Simulation summary

formula	symmetry	functional	HSE06 separation of the Weyl nodes closest to the Fermi level [Å⁻¹]	base-10 logarithm of the electron carrier concentration per cubic centimeter at 300 K, calculated with the HSE06 hybrid functional
tetragonal SnGe$_3$	P$\bar{4}$m2	HSE06 with spin-orbit coupling	0.00	18.7
tetragonal LaZnSbO	P4/nmm	HSE06 with spin-orbit coupling	0.00	16.0